Ag₃P₆Sn₅ [R3m, no. 160]
functional: r2SCAN
formation energy: 0.1 eV atom⁻¹

orthorhombic Bi₅IO₇
functional: r2SCAN+rVV10
formation energy: -1.3 eV atom⁻¹

Lu₄Te₅ [P1̄, no. 2]
functional: r2SCAN
formation energy: -1.5 eV atom⁻¹

SrZr2CN2 [P-3m1]
functional: r2SCAN
formation energy: -1.4 eV atom⁻¹

Ba2N [P63mc]
functional: r2SCAN+rVV10
formation energy: -0.6 eV atom⁻¹

AlCo₄Si₃ [Im3̄m, no. 229]
functional: r2SCAN
formation energy: -0.5 eV atom⁻¹

Pt₉Rh₃Y₄ [I4/mmm, no. 139]
functional: r2SCAN
formation energy: -0.9 eV atom⁻¹

KN₄Ni₂₀ [P4/mmm, no. 123]
functional: r2SCAN
formation energy: 0.1 eV atom⁻¹

Ga₂S₃SeZn [Pnma, no. 62]
functional: HSE06+D3
formation energy: -0.8 eV atom⁻¹

As₂₃Ga₁₆SbSn₃Zn₅ [P1, no. 1]
functional: r2SCAN
formation energy: -0.4 eV atom⁻¹

Pb₂Pt₂Te [P6₃mc, no. 186]
functional: r2SCAN
formation energy: -0.2 eV atom⁻¹

smithsonite (ZnCO3) [R-3c]
functional: r2SCAN
formation energy: -1.6 eV atom⁻¹
expt.: formation enthalpy -812.78 kJ/mol, or -1.6848 eV/atom (298.15 K)